## brownmillerite Ca2Al2O5
r2SCAN meta-GGA results
compressive thermal stress along a per unit temperature rise in a fixed cell at 300 K: 5.8 MPa/K
thermal pressure slope ∂Pth/∂T along b at 300 K: 3.5 MPa/K
c-axis thermal pressure coefficient at 300 K: 4.0 MPa/K